Simulation summary

platinum (Pt) (Fm-3m, No. 225), freestanding 1.18 nm (100) film, 6 atomic layers thick, [011] transport direction, T = 300 K by r²SCAN on rescaled PBEsol geometries (remark: not checked against measurements) -> Sharvin conductance per unit width 23.3 G₀/nm, Sharvin conductance per unit area 1.53 ×10¹⁵ S/m², ballistic conductance per unit area relative to bulk 0.751, conductivity relative to bulk at the same constant relaxation time 0.512
Rh (Fm-3m), free-standing 0.76 nm thick (100) film, 4 atomic layers, with 6.9 O atoms/nm² adsorbed in an ordered layer on the top face, 300 K, current along [001] by r2SCAN (remark: not checked against measurements) -> Sharvin conductance per width GSh/W at a Fermi-level offset of -0.2 eV 14.3 G₀/nm, Sharvin conductance per width GSh/W at a Fermi-level offset of -0.1 eV 13.4 G₀/nm, Sharvin conductance per width GSh/W at a Fermi-level offset of +0.1 eV 15.1 G₀/nm, Sharvin conductance per width GSh/W at a Fermi-level offset of +0.2 eV 13.3 G₀/nm
zirconium mononitride (ZrN) (Fm-3m, No. 225), freestanding 0.46 nm (100) film, 2 atomic layers thick, [011] transport direction, T = 300 K by PBEsol on rescaled r²SCAN geometries (remark: not checked against measurements) -> Sharvin conductance per width GSh/W at a Fermi-level offset of -0.2 eV 6.81 G₀/nm, Sharvin conductance per width GSh/W at a Fermi-level offset of -0.1 eV 7.43 G₀/nm, Sharvin conductance per width GSh/W at a Fermi-level offset of +0.1 eV 8.25 G₀/nm, Sharvin conductance per width GSh/W at a Fermi-level offset of +0.2 eV 8.67 G₀/nm
ruthenium monoaluminide (RuAl) (Pm-3m, No. 221), freestanding 1.12 nm (111) film, 13-atomic-layer slab, Al termination on both surfaces, ordered N overlayer adsorbed on the upper one at a coverage of 6.5 atoms/nm², 300 K, current ∥ [1-21] by r2SCAN (remark: not checked against measurements; the adsorbed layer is unstable against desorbing as molecules) -> Sharvin conductance per width GSh/W at a Fermi-level offset of -0.2 eV 10.6 G₀/nm, Sharvin conductance per width GSh/W at a Fermi-level offset of -0.1 eV 9.46 G₀/nm, Sharvin conductance per width GSh/W at a Fermi-level offset of +0.1 eV 7.52 G₀/nm, Sharvin conductance per width GSh/W at a Fermi-level offset of +0.2 eV 5.93 G₀/nm
MoSi2 (I4/mmm), free-standing 1.81 nm thick (110) film, 8 atomic layers, with 5.6 H atoms/nm² adsorbed in an ordered layer on the top face, 300 K, current along [1-1-1] by PBEsol on rescaled r²SCAN geometries (remark: not checked against measurements) -> Sharvin conductance per unit width 5.86 G₀/nm, Sharvin conductance per unit area 0.251 ×10¹⁵ S/m², ballistic conductance per unit area relative to bulk 1.61, conductivity relative to bulk at the same constant relaxation time 1.17, fraction of the adsorbate-free film's ballistic conductance along the same lattice direction 0.802
Au (Fm-3m), free-standing 3.06 nm thick (110) film, 21 atomic layers, 300 K, current along [1-10] by PBEsol on rescaled r²SCAN geometries (remark: not checked against measurements) -> Sharvin conductance per unit width 36.0 G₀/nm, Sharvin conductance per unit area 0.921 ×10¹⁵ S/m², ballistic conductance per unit area relative to bulk 1.00, conductivity relative to bulk at the same constant relaxation time 0.923
iridium (Ir) (Fm-3m, No. 225), freestanding 2.22 nm (111) film, 10 atomic layers thick, [1-21] transport direction, T = 300 K by RPBE on rescaled r²SCAN geometries (remark: not checked against measurements) -> Sharvin conductance per unit width 49.5 G₀/nm, Sharvin conductance per unit area 1.71 ×10¹⁵ S/m², ballistic conductance per unit area relative to bulk 0.866, conductivity relative to bulk at the same constant relaxation time 0.727
tantalum monophosphide (TaP) (I4_1md, No. 109), freestanding 0.5 nm (100) film, 3 atomic layers thick, [001] transport direction, T = 300 K by RPBE on rescaled r²SCAN geometries (remark: not checked against measurements) -> Sharvin conductance per unit width 1.58 G₀/nm, Sharvin conductance per unit area 0.244 ×10¹⁵ S/m², ballistic conductance per unit area relative to bulk 10.2, conductivity relative to bulk at the same constant relaxation time 5.56, G↑/(G↑ + G↓) in the ballistic limit (↑ = majority spin) 60 %
copper dialuminide (CuAl2) (I4/mcm, No. 140), freestanding 0.57 nm (110) film, 5 atomic planes, both surfaces truncated at the Al plane 1.35 Å above the next Al plane, ordered array of 4.9 N adatoms per nm² on the upper surface, current in the [001] direction at 300 K by RPBE on rescaled r²SCAN geometries (remark: not checked against measurements) -> Sharvin conductance per unit width 4.22 G₀/nm, Sharvin conductance per unit area 0.567 ×10¹⁵ S/m², ballistic conductance per unit area relative to bulk 0.502, conductivity relative to bulk at the same constant relaxation time 0.194, fraction of the adsorbate-free film's ballistic conductance along the same lattice direction 0.635
Ta (Im-3m), free-standing 1.17 nm thick (110) film, 5 atomic layers, 300 K, current along [1-1-1] by r2SCAN (remark: not checked against measurements) -> Sharvin conductance per width GSh/W at a Fermi-level offset of -0.2 eV 22.2 G₀/nm, Sharvin conductance per width GSh/W at a Fermi-level offset of -0.1 eV 19.9 G₀/nm, Sharvin conductance per width GSh/W at a Fermi-level offset of +0.1 eV 18.8 G₀/nm, Sharvin conductance per width GSh/W at a Fermi-level offset of +0.2 eV 19.2 G₀/nm
cobalt disilicide (CoSi2) (Fm-3m, No. 225), freestanding 1.84 nm (111) film, 18-atomic-layer slab, both surfaces Si-terminated, unrelaxed spacing of 0.77 Å to the subsurface Co layer, ordered F adlayer (8.2 atoms/nm²) on the top surface, T = 300 K, transport along [1-21] by RPBE on rescaled r²SCAN geometries (remark: not checked against measurements; partly reconstructed from the ideal cut) -> Sharvin conductance per width GSh/W at a Fermi-level offset of -0.2 eV 16.6 G₀/nm, Sharvin conductance per width GSh/W at a Fermi-level offset of -0.1 eV 16.3 G₀/nm, Sharvin conductance per width GSh/W at a Fermi-level offset of +0.1 eV 15.0 G₀/nm, Sharvin conductance per width GSh/W at a Fermi-level offset of +0.2 eV 13.8 G₀/nm
Al (Fm-3m), free-standing 2.3 nm thick (111) film, 10 atomic layers, 300 K, current along [1-21] by PBEsol on rescaled r²SCAN geometries (remark: not checked against measurements) -> Sharvin conductance per width GSh/W at a Fermi-level offset of -0.2 eV 36.3 G₀/nm, Sharvin conductance per width GSh/W at a Fermi-level offset of -0.1 eV 37.1 G₀/nm, Sharvin conductance per width GSh/W at a Fermi-level offset of +0.1 eV 35.6 G₀/nm, Sharvin conductance per width GSh/W at a Fermi-level offset of +0.2 eV 38.1 G₀/nm
cobalt metal (Co) (P6_3/mmc, No. 194), freestanding 0.43 nm (10-10) film, 4 atomic layers, both surfaces Co-terminated and cleaved 0.71 Å above the next layer, T = 300 K, transport along [0001] by PBEsol (remark: not checked against measurements) -> Sharvin conductance per width GSh/W at a Fermi-level offset of -0.2 eV 6.10 G₀/nm, Sharvin conductance per width GSh/W at a Fermi-level offset of -0.1 eV 6.14 G₀/nm, Sharvin conductance per width GSh/W at a Fermi-level offset of +0.1 eV 7.76 G₀/nm, Sharvin conductance per width GSh/W at a Fermi-level offset of +0.2 eV 8.02 G₀/nm
platinum monosilicide (PtSi) (Pnma, No. 62), freestanding 0.9 nm (010) film, 5 atomic layers thick, [100] transport direction, T = 300 K by PBEsol + non-self-consistent spin-orbit coupling on rescaled r²SCAN geometries (remark: not checked against measurements) -> Sharvin conductance per width GSh/W at a Fermi-level offset of -0.2 eV 4.78 G₀/nm, Sharvin conductance per width GSh/W at a Fermi-level offset of -0.1 eV 4.87 G₀/nm, Sharvin conductance per width GSh/W at a Fermi-level offset of +0.1 eV 4.51 G₀/nm, Sharvin conductance per width GSh/W at a Fermi-level offset of +0.2 eV 4.54 G₀/nm
nickel disilicide (NiSi2) (Fm-3m, No. 225), freestanding 1.24 nm (111) film, 12-atomic-layer slab, both surfaces Si-terminated, unrelaxed spacing of 0.78 Å to the subsurface Ni layer, ordered F adlayer (8 atoms/nm²) on the top surface, T = 300 K, transport along [1-21] by PBEsol on rescaled r²SCAN geometries (remark: not checked against measurements) -> Sharvin conductance per unit width 7.02 G₀/nm, Sharvin conductance per unit area 0.437 ×10¹⁵ S/m², ballistic conductance per unit area relative to bulk 0.718, conductivity relative to bulk at the same constant relaxation time 0.652, fraction of the adsorbate-free film's ballistic conductance along the same lattice direction 0.819
wolfram (W) (Im-3m, No. 229), freestanding 1.11 nm (100) film, 7 atomic layers thick, [001] transport direction, T = 300 K by r2SCAN (remark: not checked against measurements; the relaxation wasn't fully converged; magnetic here, unlike the bulk, perhaps spuriously; functionals differ widely on its moments) -> Sharvin conductance per width GSh/W at a Fermi-level offset of -0.2 eV 12.6 G₀/nm, Sharvin conductance per width GSh/W at a Fermi-level offset of -0.1 eV 12.5 G₀/nm, Sharvin conductance per width GSh/W at a Fermi-level offset of +0.1 eV 13.7 G₀/nm, Sharvin conductance per width GSh/W at a Fermi-level offset of +0.2 eV 13.7 G₀/nm
nickel monoaluminide (NiAl) (Pm-3m, No. 221), freestanding 0.74 nm (111) film, 9 atomic layers, Al-terminated on both sides, T = 300 K, transport along [1-21] by PBEsol on rescaled r²SCAN geometries (remark: not checked against measurements) -> Sharvin conductance per unit width 9.52 G₀/nm, Sharvin conductance per unit area 0.992 ×10¹⁵ S/m², ballistic conductance per unit area relative to bulk 0.945, conductivity relative to bulk at the same constant relaxation time 0.718
Cu (Fm-3m), free-standing 1.86 nm thick (111) film, 9 atomic layers, with 9 N atoms/nm² adsorbed in an ordered layer on the top face, 300 K, current along [10-1] by PBEsol on rescaled r²SCAN geometries (remark: not checked against measurements) -> Sharvin conductance per width GSh/W at a Fermi-level offset of -0.2 eV 18.7 G₀/nm, Sharvin conductance per width GSh/W at a Fermi-level offset of -0.1 eV 18.8 G₀/nm, Sharvin conductance per width GSh/W at a Fermi-level offset of +0.1 eV 19.1 G₀/nm, Sharvin conductance per width GSh/W at a Fermi-level offset of +0.2 eV 18.9 G₀/nm
rhodium aluminide (RhAl) (Pm-3m, No. 221), freestanding 1.12 nm (111) film, 13 atomic layers, Al-terminated on both sides, T = 300 K, transport along [1-21] by PBEsol on rescaled r²SCAN geometries (remark: not checked against measurements) -> Sharvin conductance per unit width 8.43 G₀/nm, Sharvin conductance per unit area 0.586 ×10¹⁵ S/m², ballistic conductance per unit area relative to bulk 1.34, conductivity relative to bulk at the same constant relaxation time 0.933
tantalum disilicide (TaSi2) (P6_222, No. 180), freestanding 0.44 nm (0001) film, 2 atomic layers thick, [11-20] transport direction, T = 300 K by PBEsol on rescaled r²SCAN geometries (remark: not checked against measurements) -> Sharvin conductance per unit width 4.01 G₀/nm, Sharvin conductance per unit area 0.712 ×10¹⁵ S/m², ballistic conductance per unit area relative to bulk 1.90, conductivity relative to bulk at the same constant relaxation time 2.27
TiN (Fm-3m), free-standing 0.64 nm thick (100) film, 3 atomic layers, with 5.6 O atoms/nm² adsorbed in an ordered layer on the top face, 300 K, current along [001] by RPBE on rescaled r²SCAN geometries (remark: not checked against measurements; partly reconstructed from the ideal cut) -> Sharvin conductance per unit width 5.85 G₀/nm, Sharvin conductance per unit area 0.707 ×10¹⁵ S/m², ballistic conductance per unit area relative to bulk 0.643, conductivity relative to bulk at the same constant relaxation time 0.501, fraction of the adsorbate-free film's ballistic conductance along the same lattice direction 0.670
TiSi2 (Fddd), free-standing 1.85 nm thick (010) film, with a the shortest axis and c the longest, 27 atomic layers, both faces Si-terminated and cut 0.72 Å above the next Ti layer, 300 K, current along [100] by RPBE on rescaled r²SCAN geometries (remark: not checked against measurements) -> Sharvin conductance per unit width 13.2 G₀/nm, Sharvin conductance per unit area 0.548 ×10¹⁵ S/m², ballistic conductance per unit area relative to bulk 0.828, conductivity relative to bulk at the same constant relaxation time 0.590
ruthenium monosilicide (RuSi) (Pm-3m, No. 221), freestanding 0.82 nm (110) film, 4 atomic layers thick, [001] transport direction, T = 300 K by PBEsol on rescaled r²SCAN geometries (remark: not checked against measurements) -> Sharvin conductance per width GSh/W at a Fermi-level offset of -0.2 eV 8.28 G₀/nm, Sharvin conductance per width GSh/W at a Fermi-level offset of -0.1 eV 8.55 G₀/nm, Sharvin conductance per width GSh/W at a Fermi-level offset of +0.1 eV 8.57 G₀/nm, Sharvin conductance per width GSh/W at a Fermi-level offset of +0.2 eV 8.40 G₀/nm
molybdenum (Mo) (Im-3m, No. 229), freestanding 1.1 nm (100) film, thickness: 7 atomic layers, top-side adsorbate: ordered Cl at 10.1 atoms/nm², temperature: 300 K, transport direction: [011] by RPBE on rescaled r²SCAN geometries (remark: not checked against measurements; the adsorbed atoms are so close that they probably repel and overlap) -> Sharvin conductance per unit width 11.7 G₀/nm, Sharvin conductance per unit area 0.820 ×10¹⁵ S/m², ballistic conductance per unit area relative to bulk 0.702, conductivity relative to bulk at the same constant relaxation time 0.334
IrAl (Pm-3m, No. 221), freestanding 1.06 nm (110) film, thickness: 5 atomic layers, top-side adsorbate: ordered N at 7.9 atoms/nm², temperature: 300 K, transport direction: [001] by PBEsol + non-self-consistent spin-orbit coupling on rescaled r²SCAN geometries (remark: not checked against measurements) -> Sharvin conductance per unit width 9.12 G₀/nm, Sharvin conductance per unit area 0.668 ×10¹⁵ S/m², ballistic conductance per unit area relative to bulk 2.05, conductivity relative to bulk at the same constant relaxation time 1.90, fraction of the adsorbate-free film's ballistic conductance along the same lattice direction 0.896
ruthenium metal (Ru) (P6_3/mmc, No. 194), freestanding 3.05 nm (10-10) film, 26 atomic layers, both surfaces Ru-terminated and cleaved 0.78 Å above the next layer, T = 300 K, transport along [0001] by PBEsol on rescaled r²SCAN geometries (remark: not checked against measurements; functionals differ widely on its moments) -> Sharvin conductance per width GSh/W at a Fermi-level offset of -0.2 eV 49.5 G₀/nm, Sharvin conductance per width GSh/W at a Fermi-level offset of -0.1 eV 48.2 G₀/nm, Sharvin conductance per width GSh/W at a Fermi-level offset of +0.1 eV 45.9 G₀/nm, Sharvin conductance per width GSh/W at a Fermi-level offset of +0.2 eV 46.9 G₀/nm
nickel monosilicide (NiSi) (Pnma, No. 62), freestanding 1.84 nm (010) film, thickness: 11 atomic layers, top-side adsorbate: ordered F at 3.5 atoms/nm², temperature: 300 K, transport direction: [100] by PBEsol on rescaled r²SCAN geometries (remark: not checked against measurements) -> Sharvin conductance per unit width 12.8 G₀/nm, Sharvin conductance per unit area 0.541 ×10¹⁵ S/m², ballistic conductance per unit area relative to bulk 0.827, conductivity relative to bulk at the same constant relaxation time 0.594, fraction of the adsorbate-free film's ballistic conductance along the same lattice direction 0.881
molybdenum monophosphide (MoP) (P-6m2, No. 187), freestanding 0.84 nm (10-10) film, 6-atomic-layer slab with inequivalent surfaces, ordered H overlayer adsorbed on the P-terminated top at a coverage of 9.7 atoms nm⁻², current in the [1-210] direction at 300 K by RPBE on rescaled r²SCAN geometries (remark: not checked against measurements) -> Sharvin conductance per width GSh/W at a Fermi-level offset of -0.2 eV 5.92 G₀/nm, Sharvin conductance per width GSh/W at a Fermi-level offset of -0.1 eV 6.12 G₀/nm, Sharvin conductance per width GSh/W at a Fermi-level offset of +0.1 eV 7.87 G₀/nm, Sharvin conductance per width GSh/W at a Fermi-level offset of +0.2 eV 6.82 G₀/nm
Mo3Al (Pm-3n), free-standing 0.93 nm thick (100) film, 7 atomic layers, both faces Al/Mo-terminated, 300 K, current along the more conductive in-plane <100> axis by PBEsol + non-self-consistent spin-orbit coupling on rescaled r²SCAN geometries (remark: not checked against measurements) -> Sharvin conductance per unit width 7.35 G₀/nm, Sharvin conductance per unit area 0.617 ×10¹⁵ S/m², ballistic conductance per unit area relative to bulk 1.11, conductivity relative to bulk at the same constant relaxation time 0.836
niobium metal (Nb) (Im-3m, No. 229), freestanding 1.16 nm (100) film, 7 atomic layers thick, [011] transport direction, T = 300 K by r2SCAN (remark: not checked against measurements) -> Sharvin conductance per unit width 16.7 G₀/nm, Sharvin conductance per unit area 1.11 ×10¹⁵ S/m², ballistic conductance per unit area relative to bulk 0.601, conductivity relative to bulk at the same constant relaxation time 0.480
TiAl (P4/mmm), free-standing 3.05 nm thick (001) film, indices of the four-atom cell, 15 atomic layers, both faces Al-terminated, 300 K, current along [100] by PBEsol on rescaled r²SCAN geometries (remark: not checked against measurements) -> Sharvin conductance per unit width 29.5 G₀/nm, Sharvin conductance per unit area 0.756 ×10¹⁵ S/m², ballistic conductance per unit area relative to bulk 0.845, conductivity relative to bulk at the same constant relaxation time 0.757